DFT results

Cu2AuSb (space group F-43m) was studied in r2SCAN, where its volume per atom equals 16.7 Å3/atom.